r²SCAN run on oxygen-deficient m-HfO₂, S.G. P21/c, 1.56% of the oxygen sublattice vacant without charge compensation, Hf₃₂O₆₃ supercell, zero stress (remark: not checked against measurements) finished: ΔE vs. Pca2_1 = -56.0 meV per formula unit
PBEsol run on t-Hf₀.₇₅Zr₀.₂₅O₂ (space group P42/nmc) with uncompensated vacancies on 3.12% of the O sublattice, unstressed, disorder represented by a single Hf₂₄Zr₈O₆₂ quasirandom cell (remark: the same calculation in r2SCAN+rVV10 missed its lab check) finished: ΔE vs. Pca2_1 = 56.3 meV per formula unit
PBEsol run on (Al, Ce)-codoped ZrO₂ in the antipolar Pbca structure (6.25% and 3.12% cation substitution, respectively, with compensating vacancies at 1.56% of O sites), unstressed, disorder represented by a single Zr₂₉Al₂CeO₆₃ quasirandom cell (remark: not checked against measurements) finished: ΔE vs. Pca2_1 = -3.2 meV per formula unit
r²SCAN run on tetragonal (P42/nmc) Hf0.5Zr0.5O2 with Y on 12.5% of the cation sites and compensating vacancies on 3.12% of the O sites, stress-free, one quasi-random Hf14Zr14Y4O62 cell (remark: the same calculation in r2SCAN+rVV10 missed its lab check) finished: ΔE vs. Pca2_1 = -9.5 meV per formula unit
r²SCAN run on tetragonal P42/nmc Hf₀.₅Zr₀.₅O₂ with Gd and Ta substituting 12.5% and 12.5% of the cations, respectively, unstressed, disorder represented by a single Hf₁₂Zr₁₂Gd₄Ta₄O₆₄ quasirandom cell (remark: the same calculation in r2SCAN+rVV10 missed its lab check) finished: ΔE vs. Pca2_1 = -5.0 meV per formula unit
PBEsol run on gadolinium and tantalum co-doped HfO₂, monoclinic P21/c polymorph, 6.25% and 6.25% of cation sites respectively, unstressed, disorder represented by a single Hf₂₈Gd₂Ta₂O₆₄ quasirandom cell (remark: not checked against measurements) finished: ΔE vs. Pca2_1 = -51.1 meV per formula unit
r2SCAN+rVV10 run on antipolar orthorhombic (Pbca) Hf0.5Zr0.5O2 with S on 3.12% of the anion sites, stress-free, one quasi-random Hf16Zr16O62S2 cell (remark: not checked against measurements) finished: ΔE vs. Pca2_1 = -21.9 meV per formula unit
PBEsol run on antipolar orthorhombic (Pbca) ZrO2 with Gd on 3.12% of the cation sites, Ga on 3.12% of the cation sites and compensating vacancies on 1.56% of the O sites, stress-free, one quasi-random Zr30GdGaO63 cell (remark: not checked against measurements) finished: ΔE vs. Pca2_1 = -9.8 meV per formula unit